Sn$_{7}$Ti$_{3}$ScSbO$_{16}$ (C2/m) by r2SCAN => formation energy -2.22 eV atom⁻¹
tetragonal Mo$_{2}$B by r2SCAN => formation energy -0.33 eV atom⁻¹ [experiment: formation enthalpy -106.8 kJ/mol (tetragonal)]
B$_{3}$AsO$_{6}$ (Cc) by r2SCAN => formation energy -2.19 eV atom⁻¹
InPt$_{4}$Sm (F$\bar{4}$3m) by r2SCAN => formation energy -0.89 eV atom⁻¹
triclinic GdAg15Hg8CdGe7Te16Se16 (P1, no. 1) by r2SCAN+rVV10 => formation energy -0.21 eV atom⁻¹
AlNaSe$_{2}$ (I4/mcm) by r2SCAN => formation energy -1.21 eV atom⁻¹
Ta$_{2}$Ca$_{2}$O$_{7}$ (Fd$\bar{3}$m) by r2SCAN+rVV10 => formation energy -3.36 eV atom⁻¹
VNiCuO$_{4}$ (P$\bar{1}$) by r2SCAN+U => formation energy -1.65 eV atom⁻¹